DFT results

Crystal	System	Functional	Remark	Result
Ni segregated at the Σ9 (221)[11̄0] symmetric tilt grain boundary in fcc Rh	solute on the Rh site 1.7 Å away from the interface plane, boundary area of 0.87 nm² per solute atom	r2SCAN	this method missed its lab check	segregation energy from a substitutional site in bulk Rh (negative if bound) 0.00 eV
one boron atom incorporated on the silicon sublattice of CoSi at 3.0 Å below the Co/Si-terminated (100) face	-	BEEF-vdW on rescaled rev-vdW-DF2 geometries	the same calculation in rev-vdW-DF2 missed its lab check on pure metals	segregation energy (from the like site 4.4 Å deep, negative if this site is favored) 0.00 eV